We ran DFT (LDA) on rhombohedral Ge₅SSe₂Te₂ [R3m] (remark: doubtful: it includes the strain energy of another functional's geometry) and found that its formation energy is -0.2 eV/atom. When monoclinic GaKBr₃ [C2/m] is calculated with PET-OMat-S (machine-learned potential), the formation energy is -1.4 eV/atom. When Ca2SnSe4 [Pbam] is calculated with DFT-PBEsol, the formation energy is -1.3 eV/atom. When trigonal PbCd₃S₃Te [P3m1] is calculated with DFT-PBEsol, the formation energy is -0.5 eV/atom. When triclinic SnIn₂S₅ [P1] is calculated with DFT (LDA), the formation energy is -0.5 eV/atom. When tetragonal Zn₃Be₂S₄Se [I-4m2] is calculated with MACE-MPA-0+D3(BJ) (machine-learned potential), the formation energy is -0.9 eV/atom. When monoclinic In₃Sc₂YS₆ [C2/m] is calculated with vdW-DF-cx, the formation energy is -1.6 eV/atom. We ran DFT-HSE06 on rhombohedral BiSrBaBr [R-3m] and found that its formation energy is -1.6 eV/atom. We ran MS-B86bl on rhombohedral WCoF₆ [R-3] (remark: doubtful: it includes the strain energy of another functional's geometry) and found that its formation energy is -1.9 eV/atom. When cubic WZrK₂O₆ [Fm-3m] is calculated with DFT-r2SCAN, the formation energy is -2.8 eV/atom. We ran DFT (LDA) on trigonal Al₂Hf₄CN [P-3m1] (remark: doubtful: it includes the strain energy of another functional's geometry) and found that its formation energy is -1.1 eV/atom. When tetragonal ZnFeMn₂ [P4/mmm] is calculated with DFT-HSE06 (remark: doubtful: the cell isn't fully relaxed), the formation energy is 0.1 eV/atom. When monoclinic yttrium(III) selenide (Y₂Se₃) [C2/c] is calculated with DFT (LDA), the formation energy is -1.9 eV/atom. When Nb2Fe3Co [R-3m] is calculated with r²SCAN-L (remark: doubtful: it includes the strain energy of another functional's geometry), the formation energy is -0.1 eV/atom. We ran r²SCAN+SOC on Cu4HfTe4 [I-42m] and found that its formation energy is -0.4 eV/atom. When orthorhombic Mo₂Ta [Cmme] is calculated with OFR2 (remark: doubtful: it includes the strain energy of another functional's geometry), the formation energy is 0.0 eV/atom.